Computed values

the study of a defect (r²SCAN, against HSE06's band edges) run on orthorhombic MgTa2N4 (Cmcm), H(i) finished: defect's formation energy in mid-gap, under the growth that favours it = 0.14 eV
the study of a defect (r²SCAN, against HSE06's band edges) run on monoclinic Cu2ZnSiTe3S (Cm), Al(Si) finished: defect's formation energy in mid-gap, under the growth that favours it = 0.23 eV, defect's formation energy in mid-gap on its cheapest site, under the growth that favours it = 0.23 eV
the study of a defect (r²SCAN, against HSE06's band edges) run on Bi2MoO6 (Aea2), Pb on Bi's site finished: defect's formation energy in mid-gap, under the growth that favours it = 0.75 eV
the study of a defect (r²SCAN, against HSE06's band edges) run on Ag6GeO4(SO4) (I41/amd), V on Ge's site finished: defect's formation energy in mid-gap, under the growth that favours it = 0.25 eV, defect's formation energy in mid-gap on its cheapest site, under the growth that favours it = 0.25 eV
the study of a defect (r²SCAN+rVV10, against HSE06's band edges) run on cinnabar (HgS) (P3221), Bi on S's site finished: defect's formation energy in mid-gap, under the growth that favours it = 1.63 eV
the study of a defect (r²SCAN, against HSE06's band edges) run on tetragonal Cd2OSe (I-42d), Al(i) finished: defect's formation energy in mid-gap, under the growth that favours it = 1.02 eV, interstitial's formation energy in mid-gap, from its element = -3.52 eV
the study of a defect (r²SCAN+rVV10, against HSE06's band edges) run on BeGeSb2 (I-42d), interstitial Br finished: defect's formation energy in mid-gap, under the growth that favours it = 3.78 eV, interstitial's formation energy in mid-gap, from its element = 2.07 eV
the study of a defect (r²SCAN+rVV10, against HSE06's band edges) run on monoclinic ordered AgIn0.5Ga0.5TeSe (C2), F(i) finished: defect's formation energy in mid-gap, under the growth that favours it = 0.90 eV, interstitial's formation energy in mid-gap, from its element = -2.62 eV
the study of a defect (r²SCAN, against HSE06's band edges) run on Bi14WO24 (P1), Ca on Bi's site finished: defect's formation energy in mid-gap, under the growth that favours it = 0.24 eV
the study of a defect (r²SCAN+rVV10, against HSE06's band edges) run on orthorhombic Ag2SnTe2Se (Cmc21), Cu(i) finished: defect's formation energy in mid-gap, under the growth that favours it = 0.58 eV, interstitial's formation energy in mid-gap, from its element = 0.34 eV
the study of a defect (r²SCAN, against HSE06's band edges, with one trapped carrier's self-interaction removed) run on orthorhombic scandium(III) molybdate, Li(i) finished: defect's formation energy in mid-gap, under the growth that favours it = -0.68 eV, interstitial's formation energy in mid-gap, from its element = -3.31 eV
the study of a defect (r²SCAN, against HSE06's band edges) run on Cu2In2TeS3 (C2), interstitial Zn finished: defect's formation energy in mid-gap, under the growth that favours it = 2.06 eV, interstitial's formation energy in mid-gap, from its element = 1.15 eV
the study of a defect (r²SCAN+rVV10, against HSE06's band edges, with one trapped carrier's self-interaction removed) run on rhombohedral ordered Mg0.8Zn0.2Se (R3m), Ag(Zn) finished: defect's formation energy in mid-gap, under the growth that favours it = 0.30 eV
the study of a defect (r²SCAN, against HSE06's band edges) run on orthorhombic LaTmO3 (Pnma), V(O) finished: defect's formation energy in mid-gap, under the growth that favours it = -0.20 eV
the study of a defect (r²SCAN, against HSE06's band edges) run on hexagonal tungsten bronze-type aluminum trifluoride, Cl(i) finished: defect's formation energy in mid-gap, under the growth that favours it = 2.54 eV, mid-gap cost of interstitial Cl from its element = 1.34 eV
the study of a defect (r²SCAN+rVV10, against HSE06's band edges) run on zincblende indium monoarsenide, Mg(In) finished: defect's formation energy in mid-gap, under the growth that favours it = 0.60 eV